Task: estimate the TPSSh result for Mg3ZnPb2S4Se2 (space group P1) (-1.5% biaxial strain in the (001) plane).
Answer: computed bandgap energy 2.45 eV